Calculated properties

Crystal	Space group	Theory	Result
Co2 Pd5 Sn1	I4/mmm, #139	HSE	formation energy -0.53 eV/atom
Cr1 Ga1 Ru2 Zn1	Pmmn, #59	optB86b-vdW	density of states within about 0.4 eV of the Fermi level 0.560 states/eV per atom; spin polarisation near the Fermi level 44.82 %; largest spin moment on one atom 1.284 μB
Ag1 In1 Ir1 Mg1	P-42m, #111	GGA-PBEsol	density of states within about 0.4 eV of the Fermi level 0.349 states/eV per atom; energy relative to the F-43m order -5.068 meV/atom
Al1 Mo1 Nb2	Pm-3m, #221	GGA-PBEsol	volume 16.5 Å³/atom